formula, space group, case, functional, remark, result
tetragonal MoMn2Al(110) surface, P4/mmm, 6.2 Å thick, DFT-PBEsol, doubtful, density of states within about 0.2 eV of the Fermi level 0.860 states/eV per atom; spin polarisation near the Fermi level -49.71 %; largest spin moment on one atom 1.954 μB
orthorhombic Sr8MgIn2, Immm, "Sn incorporated on the In sublattice (Sn_In), 1 out of 6", MACE-MPA-0 (machine-learned potential), -, substitution energy -0.57 eV
tetragonal TiRhCo2, P4/mmm, "neutral Ti-site vacancy (V_Ti), 32 atoms per supercell, pure elements as reference", DFT-PBEsol, "doubtful: the cells may be in different spin or electronic states, so their differences needn't come from the stated change", formation energy 4.61 eV
trigonal Ti2TaC2N(10-10) surface, P-3m1, 10.6 Å thick, DFT-PBEsol, -, calculated band gap 0.00 eV
HfVPd3Te10, P1, "neutral Te vacancy (site 9 of 10), 30-atom cell", DFT-PBEsol, -, density of states within about 0.4 eV of the Fermi level 0.519 states/eV per atom; spin polarisation near the Fermi level 12.94 %; net spin moment of the cell 1.214 μB; largest spin moment on one atom 0.761 μB
triclinic ordered AlP0.5As0.5, P1, -, DFT-HSE06, -, calculated widest gap near the Fermi level 2.379 eV; calculated gap between filled and empty levels 2.379 eV
hexagonal ZrPtAl, P-62m, -, DFT-PBEsol, -, formation energy -1.06 eV/atom
orthorhombic selenium(IV) oxide, P2_12_12_1, "Sb incorporated on the Se sublattice (Sb_Se), 1 out of 8", r²SCAN+D3(BJ), -, net spin moment of the cell 1 μB; largest spin moment on one atom 0.153 μB
B2 TiCo, Pm-3m, -, DFT-r2SCAN, -, density of states within about 0.4 eV of the Fermi level 0.635 states/eV per atom; spin polarisation near the Fermi level 64.27 %; largest spin moment on one atom 1.391 μB
γ-molybdenum monocarbide, P-6m2, "Ru incorporated on the Mo sublattice (Ru_Mo), 1 out of 18", DFT-HSE06, -, density of states within about 0.4 eV of the Fermi level 0.134 states/eV per atom
monoclinic Mg2HgZnSe3S, Cm, -, DFT-HSE06, -, volume 25.3 Å³/atom
CaNbRh2, P4/mmm, "(110) surface, 6.7 Å film", r²SCAN+D3(BJ), -, surface energy 1.73 J/m2
orthorhombic magnesium aluminum oxide, Cmcm, "Te incorporated on the Al sublattice (Te_Al), 1 out of 12", DFT-PBEsol, "doubtful: differences from other cells or methods may come from unequal k-meshes, smearings or other settings", largest spin moment on one atom 0.181 μB
cubic Nb4Mn4Ni4Al3Ga, P-43m, -, r²SCAN-L, doubtful: it includes the strain energy of another functional's geometry, energy of mixing from NbMnNiAl and NbMnNiGa in the F-43m structure -0.189 meV/atom
Ta4Mo, -, "slab cut parallel to the (001) plane, approximately 8 Å thick, {100} in cubic notation", rVV10, -, work function 4.44 eV
tetragonal ordered RhIn0.2Al0.8(110) surface, P4/mmm, 8.4 Å thick, optB86b-vdW, -, density of states within about 0.2 eV of the Fermi level 0.461 states/eV per atom
hexagonal LaNi2Ga(10-10) surface, P6_3/mmc, 3.6 Å thick, DFT-HSE06, doubtful: it includes the strain energy of another functional's geometry, surface energy 1.50 J/m2
orthorhombic SnSi5C4Ge2, Pmm2, "neutral C-site vacancy (V_C) (site 1 of 4), 48 atoms per supercell, pure elements as reference", DFT-PBEsol, -, formation energy -1.30 eV
tetragonal Co2Cu5, I4/mmm, -, DFT-PBEsol, -, elastic constant C13 157.0 GPa; elastic constant C33 230.4 GPa; elastic constant C44 107.5 GPa; largest spin moment on one atom 1.518 μB; Poisson's ratio (Hill average) 0.322; longitudinal speed of sound in a polycrystal 5.470 km/s
orthorhombic Ca2ZnO3, Immm, -, MACE-MPA-0 (machine-learned potential), -, shear modulus (Hill average) 41.29 GPa; Young's modulus (Hill average) 110.8 GPa; Poisson's ratio (Hill average) 0.342; longitudinal speed of sound in a polycrystal 6.404 km/s; transverse speed of sound in a polycrystal 3.136 km/s; elastic Debye temperature 448.8 K
tetragonal IrPdNi2Si2, P4mm, -, DFT-HSE06, -, calculated band gap 0.00 eV
Ta2AlC MAX phase, P6_3/mmc, "neutral H interstitial (H_i), 32 atoms per supercell", DFT-PBEsol, -, largest shift of a host atom 0.079 Å
rhombohedral ordered Sn0.6Ge0.1Si0.3, R3m, "neutral Sn on the Si site (Sn_Si) (next to 1 Ge and 3 Si), 30 atoms per supercell", TPSS, doubtful, density of states within about 0.4 eV of the Fermi level 0.137 states/eV per atom
orthorhombic ordered Si1.5Ge0.5C, Pmn2_1, "neutral Si on the Ge site (Si_Ge), 24 atoms per supercell, pure elements as reference", DFT-r2SCAN, -, formation energy -0.18 eV
monoclinic CoCr2Se4(110) surface, C2/m, 10.2 Å thick, DFT-r2SCAN, -, surface energy 0.75 J/m2
tetragonal NbCu2(110) surface, I4/mmm, 9.6 Å thick, HSE12s, doubtful: it includes the strain energy of another functional's geometry, surface energy 1.89 J/m2
Bi2PoSe2, R3m, "sheet, 2 layers", HSE06+D3(BJ), doubtful, ionization energy 6.30 eV
tetragonal Nb5Pd4Au(110) surface, P4/mmm, 5.9 Å thick, r²SCAN+SOC, -, density of states within about 0.2 eV of the Fermi level 0.771 states/eV per atom
orthorhombic ordered Bi2Te1.5S1.5, Pmn2_1, -, rev-vdW-DF2, -, volume 31.2 Å³/atom
Cr3Si-type Nb3Pt, -, "Al incorporated on the Pt sublattice (Al_Pt), 1 out of 8", DFT-HSE06, -, substitution energy 0.24 eV
tetragonal La2Y2Ge2O, I4/mmm, "B incorporated on the O sublattice (B_O), 1 out of 5", DFT-r2SCAN, -, lattice constant a 4.634 Å; lattice constant c 16.28 Å; mean distance from the doped site to its 4 nearest neighbours 2.381 Å; change in volume per atom 2.214 %
monoclinic FePtNi4, P2/m, -, r²SCAN+rVV10, -, net magnetic moment 1.10 μB/atom